Simulation summary

Cs2SnH5F (space group No. 107); SCAN; effective mass of electrons 0.54 m_e
Sr2GeS3 (space group No. 15); optB88-vdW (remark: doubtful); effective mass of electrons 0.69 m_e
KIrS2 (space group No. 164); LDA; effective mass of electrons 0.42 m_e
TlSeS (space group No. 14); PBEsol; effective mass of electrons 0.81 m_e